First-principles data

| compound | space group | system | functional | remark | result |
|---|---|---|---|---|---|
| Bi₂Te₃SeCl₈ | P1, No. 1 | - | HSE06+D3 | - | density 4.132 g/cm³; mean distance to the nearest neighbour 2.616 Å; lattice constant a 7.158 Å; lattice constant b 7.386 Å; lattice constant c 9.184 Å; mean distance from Te to its 2 nearest neighbours 2.602 Å |
| Co2Ni7 | P-31m | - | HSE12 | - | density of states within about 0.2 eV of the Fermi level 0.188 states/eV per atom; spin polarisation near the Fermi level 9.82 %; largest spin moment on one atom 2.091 μB |
| Hf2ZrN2 | R3m | C substituting for N (site 1 of 2), 1 in 14 | DFT (PBEsol) | - | density of states within about 0.4 eV of the Fermi level 0.606 states/eV per atom |
| Ga2SeS | P-3m1 | sheet, 2 layers | r2SCAN+D3(BJ) | - | cleavage energy 0.27 J/m2 |
| SnSi₃CGe₃ | Pmm2, No. 25 | neutral vacant carbon site, 32-atom cell | DFT (PBEsol) | - | density of states within about 0.4 eV of the Fermi level 0.265 states/eV per atom |
| Ga₄NP₂Sb | P3m1, No. 156 | (112̄0) surface plane, 7.6 Å film | r2SCAN+D3(BJ)-ATM | - | ionization energy 5.09 eV |
| MoSSe | Pnnm, No. 58 | 2D sheet, 3 layers | DFT-LDA | doubtful | mean electron mass 0.63 m_e |
| Zr4CuC2N | R-3m | (11-20) surface, 6.6 Å film | HSE06 hybrid DFT | - | density of states within about 0.2 eV of the Fermi level 0.355 states/eV per atom |